Calculated properties

The initial uptake of tetrakis(dimethylamido)hafnium after the inhibitor chlorotrimethylsilane (100 Pa; a layer with a one-molecule gap in each cell wherever it stays) on bare W(110) against amorphous Si3N4 having 4.3 NH2 and 4.3 NH sites per nm² (p_precursor = 10 Pa) was studied in transition-state theory on optB88-vdW//r2SCAN+rVV10 (no better than guessing on published processes) (remark: r2SCAN+rVV10 missed its lab check on sticking probabilities; first steps on ideal surfaces, not a film's selectivity; one patch of a glass that a learned potential made; the slab has a lower form; this approach missed its lab check on selectivity; uptake on W(110) may be too high), where its log10 of the ratio of the uptake rate on W(110) to that on Si3N4 at 150 °C equals 0.3, its log10 of the ratio of the uptake rate on W(110) to that on Si3N4 at 250 °C equals 1.9 and its log10 of the ratio of the uptake rate on W(110) to that on Si3N4 at 350 °C equals 3.3.